Computed values

* clean α-Al2O3(0001), C atom (bonded to H and 2 C) of intact adsorbed hexafluoroacetylacetone (enol), coverage 0.73 × 10¹⁴ cm⁻²: r2SCAN ΔSCF on r2SCAN+rVV10 geometries (remark: its lab check passed, but had no case like this; at best metastable, as a reacted form is lower; a bond of the surface opens) C 1s BE (vs. E_vac of the adsorbate-free surface, one-point calibration to experiment) 290.11 eV
* bare Si(100), with buckled dimers (p(2×2)), C atom (in C2H6N; bonded to 3 H and N; one of 2 alike) of the adsorbed product of the step SiMe3(NMe2) → SiMe3* + NMe2*, coverage 0.85 per nm²: r2SCAN ΔSCF on r2SCAN+rVV10 geometries (remark: its lab check passed, but had no case like this; the product may have lower forms) C 1s BE (vs. E_vac of the adsorbate-free surface, one-point calibration to experiment) 290.25 eV
* Ru(0001)-p(2×2)-O (θ = 1/4, hcp sites), C atom (in C2H6N; bonded to 3 H and N; one of 2 alike) of reacted Sn(NMe2)4 (split into C6H18N3Sn (on Ru) and C2H6N (on Ru)), coverage 0.99 × 10¹⁴ cm⁻²: r2SCAN ΔSCF on r2SCAN+rVV10 geometries (remark: its lab check passed, but had no case like this; other products may be lower) BE(C 1s) relative to the Fermi edge with single-line experimental calibration 284.73 eV
* (101) surface of α-cristobalite SiO2 with a single-silanol density of 4.9 nm⁻², C atom (in C6H20HfN3O3Sn; bonded to 3 H and N; one of 6 alike) of the adsorbed product of the step Hf-O-H* + Sn(NMe2)4 → Hf-O-Sn(NMe2)3* + HNMe2 (earlier: HfCl4 binds at O-H and loses Cl as HCl, then H2O replaces the grafted group's Cl with OH, releasing HCl (three times)), coverage 0.61 × 10¹⁴ cm⁻²: r2SCAN ΔSCF on r2SCAN+rVV10 geometries (remark: its lab check passed, but had no case like this; the product may have lower forms) C 1s BE (vs. E_vac of the adsorbate-free surface, one-point calibration to experiment) 291.42 eV
* Rh(111) (clean surface), C atom (in CO; bonded to O, and to 3 Rh of the surface) of the adsorbed product of the step CoCp(CO)2 → Co(C5H5)(CO)* + CO*, coverage 1.01 × 10¹⁴ cm⁻²: r2SCAN ΔSCF on r2SCAN+rVV10 geometries (remark: its lab check passed, but had no case like this; the product may have lower forms) BE(C 1s) relative to the Fermi edge with single-line experimental calibration 285.27 eV
* hydroxylated (-111) face of monoclinic-phase HfO2 bearing 2.3 terminal and 2.3 bridging OH groups per square nanometer, C atom (in C9H24HfN3; bonded to 3 H and C; one of 3 alike) of the adsorbed product of the step O-H* + Hf(NEtMe)4 → O-Hf(NEtMe)3* + HNEtMe, coverage 0.76 × 10¹⁴ cm⁻²: HSE06 ΔSCF on r2SCAN+rVV10 geometries (remark: its lab check passed, but had no case like this; the product may have lower forms) C 1s BE (vs. E_vac of the adsorbate-free surface, one-point calibration to experiment) 289.99 eV
* Ir(111) (clean surface), C atom (bonded to 3 H and Al, and to Ir of the surface) of intact adsorbed AlMe2(OiPr), coverage 0.98 × 10¹⁴ cm⁻²: RPBE ΔSCF on r2SCAN+rVV10 geometries (remark: its lab check passed, but had no case like this; partly dissociated, with a bond stretched by over 18%) BE(C 1s) relative to the Fermi edge with single-line experimental calibration 283.69 eV
* bare Cu(111), C atom (bonded to H and 2 C; one of 5 alike) of intact adsorbed aniline, coverage 1.14 per nm²: RPBE ΔSCF on r2SCAN+rVV10 geometries (remark: its lab check passed, but had no case like this) BE(C 1s) relative to the Fermi edge with single-line experimental calibration 284.54 eV
* W(110) (clean surface), C atom (in CH3; bonded to 3 H, and to 3 W of the surface) of the adsorbed product of the step SiMe3* → SiMe2* + Me* (earlier: SiMe3(NMe2) dissociates at its bond to NMe2), coverage 0.88 × 10¹⁴ cm⁻²: RPBE ΔSCF on r2SCAN+rVV10 geometries (remark: its lab check passed, but had no case like this; the product may have lower forms) BE(C 1s) relative to the Fermi edge with single-line experimental calibration 284.58 eV
* bare TiN(100), C atom (bonded to 2 H and 2 C; one of 2 alike) of intact adsorbed BuNH2, coverage 0.86 per nm²: RPBE ΔSCF on r2SCAN+rVV10 geometries (remark: its lab check passed, but had no case like this; the hole is probably overscreened in this small cell) BE(C 1s) relative to the Fermi edge with single-line experimental calibration 286.42 eV
* clean wz-ZnO(10-10) surface, C atom (in C9H24HfN3; bonded to 3 H and N; one of 3 alike) of the adsorbed product of the step Hf(NEtMe)4 → Hf(NEtMe)3* + NEtMe*, coverage 0.75 × 10¹⁴ cm⁻²: PBEsol ΔSCF on r2SCAN+rVV10 geometries (remark: its lab check passed, but had no case like this; the product may have lower forms) C 1s BE (vs. E_vac of the adsorbate-free surface, one-point calibration to experiment) 290.68 eV
* Mo(110) with half a monolayer of O adsorbed at three-fold hollows in a (2×1) pattern, C atom (bonded to 3 H and C) of intact adsorbed EtSH, coverage 0.89 × 10¹⁴ cm⁻²: RPBE ΔSCF on r2SCAN+rVV10 geometries (remark: its lab check passed, but had no case like this; at best metastable, as a reacted form is lower; the hole is probably overscreened in this small cell) BE(C 1s) relative to the Fermi edge with single-line experimental calibration 285.45 eV
* bare RuAl(110), C atom (in C2H6Al; bonded to 3 H and Al, and to Ru of the surface) of reacted AlMe2Cl (split into C2H6Al (on Ru) and Cl (on Al and Ru)), coverage 1.00 per nm²: PBEsol ΔSCF on r2SCAN+rVV10 geometries (remark: its lab check passed, but had no case like this; other products may be lower) BE(C 1s) relative to the Fermi edge with single-line experimental calibration 283.66 eV
* NiAl(110) (clean surface), C atom (in C2H3O; bonded to O and C, and to Ni of the surface) of reacted acetic acid (split into C2H3O (on Al and Ni) and OH (on Al and Ni)), coverage 1.08 × 10¹⁴ cm⁻²: PBEsol ΔSCF on r2SCAN+rVV10 geometries (remark: its lab check passed, but had no case like this; other products may be lower) BE(C 1s) relative to the Fermi edge with single-line experimental calibration 285.37 eV
* uncovered (111) face of CoSi2 with a terminal silicon–cobalt–silicon trilayer, C atom (in C3H5O; bonded to 3 H and C) of reacted EtCOOH (split into C3H5O (on Co and Si) and OH (on Si)), coverage 0.91 × 10¹⁴ cm⁻²: r2SCAN ΔSCF on r2SCAN+rVV10 geometries (remark: its lab check passed, but had no case like this; other products may be lower) BE(C 1s) relative to the Fermi edge with single-line experimental calibration 284.39 eV
* gaseous tris(methylcyclopentadienyl)yttrium (Y(MeCp)3), C atom (bonded to H, 2 C and Y; C-C 1.41 Å, C-Y 2.72 Å; one of 6 alike), isolated-molecule calculation: r2SCAN ΔSCF on r2SCAN+rVV10 geometries (remark: its lab check passed, but lacked some of these elements) C 1s binding energy (referenced to the vacuum level, calibrated to one measured line) 289.30 eV, C 1s binding energy shift relative to C bonded to 4 H in gas-phase CH4 -1.54 eV, initial-state contribution to the C 1s core-level shift relative to C bonded to 4 H in gas-phase CH4 0.27 eV, C 1s BE shift due to final-state effects, referenced to C with 4 bonded H neighbors in CH4 vapor -1.81 eV
* Co(0001) (clean surface), C atom (bonded to H, C and N, and to Co of the surface; one of 2 alike) of intact adsorbed pyrrole, coverage 1.19 × 10¹⁴ cm⁻²: r2SCAN ΔSCF on r2SCAN+rVV10 geometries (remark: its lab check passed, but had no case like this) BE(C 1s) relative to the Fermi edge with single-line experimental calibration 285.28 eV
* amorphous InGaZnO4 with 6.9 OH groups/nm², C atom (in C6H17N2OZr; bonded to 3 H and N; one of 2 alike) of the adsorbed product of the step O-Zr(NEtMe)3* + H2O → O-Zr(NEtMe)2(OH)* + HNEtMe (earlier: Zr(NEtMe)4 binds at O-H and loses NEtMe as HNEtMe), coverage 0.86 × 10¹⁴ cm⁻²: HSE06 ΔSCF on r2SCAN+rVV10 geometries (remark: its lab check passed, but had no case like this; one small patch, and a learned potential made the glass; the surface is metastable, as it has a lower form; the product may have lower forms) C 1s BE (vs. E_vac of the adsorbate-free surface, one-point calibration to experiment) 290.56 eV
* Si3N4(0001) (β phase, NH2: 6.0 nm⁻², NH: 6.0 nm⁻²), C atom (in C3H9AlNO; bonded to H, O and 2 C) of the adsorbed product of the step N-AlMe(OiPr)* + NH3 → N-Al(NH2)(OiPr)* + CH4 (earlier: AlMe2(OiPr) monomer binds at N-H and loses Me as CH4), coverage 0.67 × 10¹⁴ cm⁻²: HSE06 ΔSCF on r2SCAN+rVV10 geometries (remark: its lab check passed, but had no case like this; the product may have lower forms) C 1s BE (vs. E_vac of the adsorbate-free surface, one-point calibration to experiment) 290.41 eV
* hydroxylated (-111) surface of monoclinic ZrO2 with 4.5 bridging OH groups per nm², C atom (in C2H5S; bonded to 2 H, C and S) of reacted EtSH (split into C2H5S (on Zr) and H (on O)), coverage 0.75 × 10¹⁴ cm⁻²: PBEsol ΔSCF on r2SCAN+rVV10 geometries (remark: its lab check passed, but had no case like this; other products may be lower) C 1s BE (vs. E_vac of the adsorbate-free surface, one-point calibration to experiment) 289.63 eV
* gaseous tetramethoxozirconium (Zr(OMe)4), C atom (bonded to 3 H and O; one of 4 alike), isolated-molecule calculation: RPBE ΔSCF on r2SCAN+rVV10 geometries (remark: its lab check passed, but lacked some of these elements) C 1s binding energy (referenced to the vacuum level, calibrated to one measured line) 291.80 eV, C 1s binding energy shift relative to C bonded to 4 H in gas-phase CH4 0.96 eV